First-principles data

With transition-state theory on r2SCAN+rVV10, we obtain for tetrakis(dimethylamido)hafnium adsorbed on a full inhibitor layer of methanesulfonic acid (bound by MeSO3H → CH3SO3* + ½ H2; 6.1 per nm²), less one molecule per cell, on clean W(110) (in-plane cell area 1.48 nm², pressure of the gas 10 Pa) (remark: not checked against measurements; its electronic state is in doubt; with estimated vibrations) a log10 of the equilibrium fractional coverage by the intact molecule at 250 °C, ignoring reactions of -8.3. With transition-state theory on r2SCAN+rVV10, we obtain for SiH4 adsorbed on methylated amorphous SiO2 (a model of SiOCH), with 2.8 Si-CH3 and 1.4 OH per nm² (1.45 nm² cell, gas at 10 Pa) (remark: not checked against measurements; one patch of a glass that a learned potential made; the slab may have a lower form) a log10 of the equilibrium fractional coverage by the intact molecule at 250 °C, ignoring reactions of -7.6. With transition-state theory on ωB97M-V//r2SCAN+rVV10, we obtain for hexafluoroacetylacetone (enol) adsorbed on amorphous Si₃N₄ with surface densities of 4.3 NH₂ and 4.3 NH per nm² (in-plane cell area 1.16 nm², pressure of the gas 10 Pa) (remark: not checked against measurements; one patch of a glass that a learned potential made; the slab has a lower form) a log10 of the equilibrium fractional coverage by the intact molecule at 250 °C, ignoring reactions of -6.5. With transition-state theory on r2SCAN+rVV10, we obtain for bis(ethylcyclopentadienyl)ruthenium adsorbed on a full inhibitor layer of (dimethylamino)trimethylsilane (bound by SiMe3(NMe2) → SiC5H14N* + ½ H2; 1.9 per nm²) on clean Ru(0001) (in-plane cell area 1.57 nm², pressure of the gas 10 Pa) (remark: not checked against measurements; with estimated vibrations) a log10 of the equilibrium fractional coverage by the intact molecule at 250 °C, ignoring reactions of -9.1.